{"compound": "Ho2Fe3Al", "space_group": "R-3m", "method": "r²SCAN", "incompressibility [GPa]": 88}
{"compound": "NaC6H3O4N2·2H2O", "space_group": "P-1, triclinic", "method": "r²SCAN", "incompressibility [GPa]": 20}
{"compound": "SrCo4O8", "space_group": "C2/m, monoclinic", "method": "r2SCAN+U", "incompressibility [GPa]": 102}
{"compound": "Mg8Mn3O11", "space_group": "R-3m, rhombohedral", "method": "r2SCAN+U", "incompressibility [GPa]": 164}
{"compound": "CuIn3P2S2", "space_group": "P-4m2, tetragonal", "method": "r²SCAN", "incompressibility [GPa]": 70}
{"compound": "Cu3Mo2O9", "space_group": "P2_1/m, monoclinic", "method": "r²SCAN", "incompressibility [GPa]": 58}
{"compound": "MnFeNb4O12", "space_group": "P2_12_12, orthorhombic", "method": "r2SCAN+U", "incompressibility [GPa]": 152}
{"compound": "Ruddlesden–Popper Sr3V2O7", "method": "r2SCAN+U", "incompressibility [GPa]": 144}